Simulation summary

| crystal | system | theory | remark | absolute IR intensity A per cell (E-field perpendicular to the surface) [km/mol] |
|---|---|---|---|---|
| α-cristobalite SiO2(101) slab bearing 4.9 single silanols (≡Si-OH) per square nanometer of surface | band of the Hf-O stretch of O bonded to Ge and Hf (mixed with the skeletal bend at Ge bonded to four O; one mode per cell) at the reacting site after the step Ge-O-H* + Hf(NMe2)4 → Ge-O-Hf(NMe2)3* + HNMe2 (earlier: GeCl4 binds at O-H and loses Cl as HCl, then H2O replaces the grafted group's Cl with OH, releasing HCl (three times)), 1.6 nm² surface cell | r2SCAN+rVV10 | not checked against measurements; the product may have lower forms; less sure, as it couples to atoms that were held | 18 |